amorphous HfO2 surface bearing 6.7 OH groups per nm², HfCl4 adsorbed on a full inhibitor layer of CF3C2H4SH (bound by CF3C2H4SH + OH* → C3H4SF3* + H2O; 3.3 per nm²), less one molecule per cell,, 1.19 nm² cell, gas at 10 Pa by transition-state theory on optB88-vdW//r²SCAN+rVV10 (remark: not checked against measurements; one patch of a glass that a learned potential made; with estimated vibrations) -> lg θ_eq for molecular adsorption at 250 °C, with no reactions considered 0.0
clean Rh(111) surface, bis(ethylcyclopentadienyl)ruthenium adsorbed on a full inhibitor layer of (dimethylamino)trimethylsilane (bound by SiMe3(NMe2) → SiC5H14N* + ½ H2; 2.0 per nm²), less one molecule per cell,, 0.99 nm² cell, gas at 10 Pa by transition-state theory on optB88-vdW//r²SCAN+rVV10 (remark: not checked against measurements; crowded by its periodic images; its electronic state is in doubt; r2SCAN+rVV10's magnetism here may be an artefact; with estimated vibrations) -> lg θ_eq for molecular adsorption at 250 °C, with no reactions considered -3.4